First-principles data

- Ti3MoC3N in R3m: DFT (LDA) theoretical energy gap 0.00 eV
- TiIrP(101̄0) surface in P6̄2m, hexagonal, 16.1 Å film: DFT-HSE06 theoretical energy gap 0.00 eV
- Ag2BaFeV2O8 in P-3m1: MGGAC (remark: doubtful: so small a gap may close between the k-points) theoretical energy gap 0.06 eV
- Hf2Zr2S5Te3 in Pm, sheet, 1 layer: HSE06+D3(BJ) (remark: doubtful: the gap is so narrow that the bands may be crossed or inverted) theoretical energy gap 0.07 eV
- HgSe(110) surface in Pmn2₁, orthorhombic, 7.8 Å film: DFT (LDA) theoretical energy gap 0.74 eV [experimental value: bulk HgSe (F-43m): band gap 0.0 eV (zero-gap material)]
- AlP(001) surface in P4₂/mnm, tetragonal, 15.6 Å film: DFT-PBEsol theoretical energy gap 1.65 eV [experimental value: bulk AlP (zincblende, F-43m): band gap 2.45 eV (298 K, indirect)]
- Ni₄Co₂AuIn₃ in Pm, monoclinic: DFT-PBEsol theoretical energy gap 0.00 eV
- Ga4BP4Sb in R3m, (11-20) surface, 7.6 Å film: DFT-HSE06 theoretical energy gap 1.03 eV
- CeSnBi₂ in C2/m, monoclinic: DFT-PBEsol theoretical energy gap 0.00 eV
- La₃Ni₃Ge₂(001) surface in Cmcm, orthorhombic, 7.9 Å film: DFT-PBEsol theoretical energy gap 0.00 eV
- MgGa2Se2Te2 in C2: DD-r²SCANH theoretical energy gap 2.59 eV
- In3Ga3Se4Te2 in Cm, sheet, 2 layers: DFT (LDA) theoretical energy gap 0.95 eV
- PdNiSn₂(101̄0) surface in P3̄m1, trigonal, 10.4 Å film: DFT-HSE06 theoretical energy gap 0.00 eV
- LiNbO2 in R3m, (11-20) surface, 10.1 Å film: HISS+SOC theoretical energy gap 1.17 eV
- V₃Mo₂Ru(010) surface in Cmmm, orthorhombic, 12.8 Å film: DFT-HSE06 theoretical energy gap 0.00 eV
- AlB2-type HfB2 in P6/mmm, (10-11) surface, 14.9 Å film: HSE03 theoretical energy gap 0.00 eV [experimental value: bulk HfB2 (P6/mmm): band gap 0 eV (a metal, no gap)]